Simulation summary

SnGeCSi9 (Cm, #8), Co atom occupying a Si lattice site (site 6 of 9), doped with 11.1% cobalt
functional: PBE
density of states within about 0.4 eV of the Fermi level: 0.331 states/eV per atom

zirconium tantalum niobium nitride Zr2TaNb5N5 (Pmm2, #25), neutral N monovacancy (site 4 of 5), 26 atoms per supercell
functional: r2SCAN
density of states within about 0.4 eV of the Fermi level: 0.572 states/eV per atom

Ti4C3N (R-3m, #166), neutral Ti monovacancy (next to 3 C and 3 N), 32 atoms per supercell
functional: r2SCAN
density of states within about 0.4 eV of the Fermi level: 0.191 states/eV per atom

ZrSi2 (zirconium disilicide) (P21/m, #11)
functional: r2SCAN
density of states within about 0.4 eV of the Fermi level: 0.219 states/eV per atom

NbSiAs (P4/nmm)
functional: r2SCAN
density of states within about 0.4 eV of the Fermi level: 0.221 states/eV per atom

Hf7ZrCN7 (P1, #1), Cl atom occupying a N lattice site (site 1 of 7), on 1 of 14 sublattice sites
functional: r2SCAN
density of states within about 0.4 eV of the Fermi level: 0.242 states/eV per atom

ordered Ta0.5Nb0.5Co3 (Fm-3m, #225), Mo atom occupying a Ta lattice site, on 1 of 4 sublattice sites
functional: PBEsol
density of states within about 0.4 eV of the Fermi level: 1.035 states/eV per atom

epsilon-triiron nitride, C atom occupying a N lattice site, doped with 25% carbon
functional: r2SCAN
density of states within about 0.4 eV of the Fermi level: 0.621 states/eV per atom
spin polarisation near the Fermi level: -45.48 %
net spin moment of the cell: 28.7 μB
largest spin moment on one atom: 2.507 μB

WN (tungsten mononitride) (P63mc, #186), (10-10) facet, film thickness 5.0 Å
functional: AM05
remark: doubtful: the cells may differ in a second way, such as a distortion that only some of them made, so their differences needn't come from the stated change
density of states within about 0.4 eV of the Fermi level: 0.794 states/eV per atom

Zr-Al-Ga-Sn compound Zr10AlGaSn6 (P-31m, #162)
functional: MS2
density of states within about 0.4 eV of the Fermi level: 0.603 states/eV per atom

FeB-type hafnium monosilicide
functional: PBEsol
density of states within about 0.4 eV of the Fermi level: 0.274 states/eV per atom

In2Ga2AsSb3 (R3m), Zn substituting for In (site 2 of 2), 1 in 8
functional: r2SCAN
density of states within about 0.4 eV of the Fermi level: 0.114 states/eV per atom

Pd (palladium), Cu at a substitutional site, doped with 12.5% copper
functional: PBEsol
density of states within about 0.4 eV of the Fermi level: 1.288 states/eV per atom

simple cubic silicon
functional: r2SCAN
density of states within about 0.4 eV of the Fermi level: 0.439 states/eV per atom

CSi3 (P3m1, #156), Al atom occupying a C lattice site (site 1 of 2), on 1 of 8 sublattice sites
functional: r2SCAN
density of states within about 0.4 eV of the Fermi level: 0.105 states/eV per atom

Zr2Ti3N5 (I4/mmm)
functional: rSCAN
density of states within about 0.4 eV of the Fermi level: 0.395 states/eV per atom

ruthenium tungsten oxide RuWO5 (Pmma, #51)
functional: RPBE
density of states within about 0.4 eV of the Fermi level: 0.199 states/eV per atom

Si2CGe (Cm), Bi substituting for Ge (site 3 of 4), 1 in 8
functional: r2SCAN
density of states within about 0.4 eV of the Fermi level: 0.131 states/eV per atom

Nb2Ru3Co3 (P-4m2), Au substituting for Ru (next to 4 Co, 4 Nb and 4 Ru), 16.7% Au
functional: PBEsol
density of states within about 0.4 eV of the Fermi level: 1.000 states/eV per atom

La-Sc-Ir compound LaScIr4 (F-43m, #216), neutral La monovacancy, 24 atoms per supercell
functional: PBEsol
density of states within about 0.4 eV of the Fermi level: 0.805 states/eV per atom

SrHfZnCd3Sb4 (Pm, #6)
functional: PBE
density of states within about 0.4 eV of the Fermi level: 0.366 states/eV per atom

dhcp aluminum, Pb at a substitutional site (site 2 of 2), on 1 of 36 sublattice sites
functional: PBE+rVV10L
density of states within about 0.4 eV of the Fermi level: 0.409 states/eV per atom

hafnium zirconium titanium nitride HfZr3Ti2N6 (Amm2, #38)
functional: r2SCAN
density of states within about 0.4 eV of the Fermi level: 0.355 states/eV per atom

Ru-Pt compound Ru3Pt (Pm-3m, #221), neutral Ru-on-Pt antisite, 32 atoms per supercell
functional: PBE
density of states within about 0.4 eV of the Fermi level: 1.034 states/eV per atom

Si4C (I-4m2, #119), Sb atom occupying a Si lattice site (site 5 of 5), doped with 12.5% antimony
functional: PBEsol
density of states within about 0.4 eV of the Fermi level: 0.219 states/eV per atom

ordered Sn0.1Ge0.9 (Cm, #8), Si atom occupying a Ge lattice site (site 5 of 9), on 1 of 27 sublattice sites
functional: GFN1-xTB (tight binding)
density of states within about 0.4 eV of the Fermi level: 0.079 states/eV per atom

PbSi3C3Sn (Pm)
functional: AM05
density of states within about 0.4 eV of the Fermi level: 0.177 states/eV per atom

palladium platinum silicide PdPtSi2 (Pmc21, #26)
functional: PBE
density of states within about 0.4 eV of the Fermi level: 0.257 states/eV per atom

niobium molybdenum sulfide NbMo3S8 (Pmm2, #25), P atom occupying a S lattice site (site 3 of 4), doped with 12.5% phosphorus
functional: r2SCAN
remark: doubtful
density of states within about 0.4 eV of the Fermi level: 0.379 states/eV per atom

niobium tungsten selenide NbWSe4 (P-3m1, #164), Ta atom occupying a W lattice site, on 1 of 6 sublattice sites
functional: rev-vdW-DF2
density of states within about 0.4 eV of the Fermi level: 0.519 states/eV per atom

Mg-Ag-In compound Mg3Ag4In (R-3m, #166)
functional: PBE
density of states within about 0.4 eV of the Fermi level: 0.252 states/eV per atom

Ga3AsSb2 (P3m1, #156)
functional: revPBE
remark: doubtful
density of states within about 0.4 eV of the Fermi level: 0.043 states/eV per atom